Simulation summary

Formula  Space group  expt.  Functional  Result
Pt4SiSn  #166  -  r²SCAN  avg. Bader vol. (Pt) 19.9 Å^3; avg. Bader vol. (Sn) 16.0 Å^3; avg. Bader vol. (Si) 7.0 Å^3
LaO15Sr4Ti5  #12  -  r2SCAN+U  electric field gradient (EFG) Vzz at lanthanum nuclei -1.81 ×10²¹ V/m²; ηQ(La) 0.75; magnitude of e²qQ/h at the La site 9.01 MHz; highest pure quadrupole resonance frequency of lanthanum 1.82 MHz
F4In2Zn  #11  -  r2SCAN+rVV10  me* 0.58 m_e
In2Mg2Zn  #38  -  r²SCAN  Drude plasma frequency 8.60 eV; root-mean-square Fermi velocity 12.7 ×10⁵ m/s; product of resistivity and mean free path 8.91 ×10⁻¹⁶ Ω m²; lowest plasma frequency ωp 7.77 eV; maximum plasma frequency 9.22 eV; ρλ along the most favorable axis 7.98 ×10⁻¹⁶ Ω m²
AgCl6MgV  #163  -  r2SCAN+U  atomic volume 22.6 Å³/atom
OPoRa2  #129  -  r2SCAN+rVV10 shifted to the HSE06 gap  long-wavelength limit of the optical refractive index n∞ 2.32; high-frequency dielectric constant 5.37; index of refraction at 589 nm 2.51; optical birefringence (λ → ∞) 0.070; birefringence Δn at 589 nm 0.123; direct absorption onset at α = 1 μm⁻¹ 2.61 eV
YPd8Ag2  C2/m  -  r²SCAN  average QTAIM charge of Y 1.73 e; average QTAIM charge of Pd -0.25 e; average QTAIM charge of Ag 0.12 e
GeV5  #65  -  r²SCAN  ρλ figure of merit along the worst transport axis 14.6 ×10⁻¹⁶ Ω m²
Ni2PtTa2  #127  -  r²SCAN  magnitude of e²qQ/h at the Ni site 22.9 MHz; highest pure quadrupole resonance frequency of nickel 11.5 MHz
Cs2F12NaTi3  #166  -  r2SCAN+U  average QTAIM charge of Cs 0.95 e; average QTAIM charge of Na 0.91 e; average QTAIM charge of Ti 2.20 e; average QTAIM charge of F -0.79 e
CaSnO3  Cmcm  -  r²SCAN  average QTAIM charge of Ca 1.59 e; average QTAIM charge of Sn 2.51 e; average QTAIM charge of O -1.37 e
Se2Ta3Te4  #12  -  r2SCAN+rVV10  bare conduction-electron plasma energy Ep 2.28 eV; lowest unscreened intraband plasma energy over electric-field directions 1.19 eV; first (lowest) plasmon energy 20.09 eV; percentage of solar radiation absorbed by an opaque slab 56 %; luminous transmittance of a 10 nm thick film 39 %; hyperbolic bandwidth 0.26 eV
HfNi2Sc  #225  -  r²SCAN  density of states at the Fermi level with spin-orbit coupling 0.76 per eV per atom; cohesive energy including spin-orbit coupling 5.23 eV per atom
Au3MnZn2  #123  -  r²SCAN  average QTAIM charge of Mn 1.01 e; average QTAIM charge of Au -0.74 e; average QTAIM charge of Zn 0.61 e
MgSe3Zr  #11  -  r2SCAN+rVV10  avg. Bader vol. (Mg) 6.1 Å^3; avg. Bader vol. (Zr) 13.4 Å^3; avg. Bader vol. (Se) 33.6 Å^3
InLaSc  #129  -  r²SCAN  Drude plasma frequency 1.73 eV; root-mean-square Fermi velocity 2.87 ×10⁵ m/s; product of resistivity and mean free path 50.1 ×10⁻¹⁶ Ω m²; lowest plasma frequency ωp 1.67 eV; maximum plasma frequency 1.85 eV; ρλ along the most favorable axis 42.8 ×10⁻¹⁶ Ω m²
AlPd4Sr2Zn3  #115  -  r²SCAN  atomic volume 19.7 Å³/atom
Co2CuO4  #141  Co2CuO4 (spinel, Fd-3m): optical gap = 1.38 eV (powder, direct transition, 32 nm crystallites, diffuse reflectance)  HSE06  computed min. direct gap 2.61 eV
LaRh4Y3  #166  -  r²SCAN  shortest Y–Rh bond length 2.90 Å; shortest La–Rh bond length 3.01 Å
CoHfTa  #69  -  r²SCAN  electronic density of states at the Fermi level N(EF) 0.78 per eV per atom
AlNVZr2  #123  -  r²SCAN  magnitude of e²qQ/h at the V site 13.6 MHz; highest pure quadrupole resonance frequency of vanadium 2.92 MHz; electric field gradient (EFG) Vzz at aluminum nuclei -0.53 ×10²¹ V/m²; ηQ(Al) 0.00; magnitude of e²qQ/h at the Al site 1.87 MHz; highest pure quadrupole resonance frequency of aluminum 0.560 MHz
C26H28O2S4  #2  -  r2SCAN+rVV10  effective mass of electrons at an angle of 5° to the crystallographic b axis 0.48 m_e; me*[100] 3.1 m_e
BaCe4S8  #12  -  r2SCAN+rVV10  occupied S 3p band center relative to the Fermi level -2.39 eV
AlCo3Zr2  #194  -  r²SCAN  magnetization M 0.18 μ_B/atom
Cu2FeCrO4  P-3m1  -  r2SCAN+U shifted to the HSE06 gap  long-wavelength limit of the optical refractive index n∞ 2.53; high-frequency dielectric constant 6.41; index of refraction at 589 nm 2.79; optical birefringence (λ → ∞) 0.160; birefringence Δn at 589 nm 0.220; direct absorption onset at α = 1 μm⁻¹ 1.76 eV
K2Np3O12Ti  #166  -  r²SCAN  me* 3.70 m_e
Ni3O16P4Sn  #6  -  r2SCAN+U  electronic density of states at the Fermi level N(EF) 0.080 per eV per atom
O9P3Tl  #9  -  r²SCAN  me* 1.10 m_e
CaFe2PN  Cmcm  -  r²SCAN  number of electrons in occupied 3d states per Fe atom 6.7; occupied Fe 3d band center relative to the Fermi level -3.05 eV; number of electrons in occupied 3p states per P atom 4.2; occupied P 3p band center relative to the Fermi level -4.47 eV; number of electrons in occupied 2p states per N atom 4.5; occupied N 2p band center relative to the Fermi level -3.88 eV
AgSc2Zn3  #69  -  r²SCAN  stiffness matrix element C44 62.9 GPa; stiffness matrix element C55 37.9 GPa; stiffness matrix element C66 37.8 GPa
AlLa3Mg  #63  -  r²SCAN  magnetization M 0.00 μ_B/atom
K2Mg2SSe2  #12  -  r2SCAN+rVV10  b-axis hole effective mass 0.78 m_e; effective mass of holes at 6° to the bc-plane normal 7.0 m_e; effective mass of holes at 6° to the c-axis 16 m_e